Cd3(PO4)2 (P21/c): calculated and measured properties

Density
- calculated, DFT (r2SCAN): 5.05 g/cm³
- experiment: 5.17 g/cm³